With MACE-MPA-0+D3(BJ) (machine-learned potential), we obtain for Hf1 O6 Sr2 Ti1 [I4/m, No. 87] (ε_biax = +1.5% in the (001) plane) a strain energy Es of 5.383 meV atom⁻¹ and an average in-plane normal stress (+ tensile, − compressive) of 4.359 GPa.
Calculations on PdPtS2 [Pmmm] (Pmmm order with 67% unlike pairs) with LAK (remark: doubtful: it includes the strain energy of another functional's geometry) yield a configurational energy (Pmm2 ordering taken as zero) of 0.228 meV atom⁻¹.
Calculations on Si4 Ti3 Zr1 [P2₁/m, No. 11] (+2.25% strain along [010], no Poisson relaxation) with DFT-PBE (remark: doubtful: the average over energy may be far from the value at the Fermi level itself, and can even change the other way) yield a D(E) averaged from about 0.4 eV below to about 0.4 eV above EF of 0.413 states/eV per atom.
Calculations on As4 Ge1 O1 Se1 Si3 [P1, No. 1] with DFT-PBEsol yield an atomic volume of 23.0 Å³ per atom.